Computed values

[DFT (r2SCAN)] Ba₂Pt₃O₈ (C2/m), (110) face, O-terminated, with O and Ba beneath: directionally averaged tensile surface stress = 1.5 N/m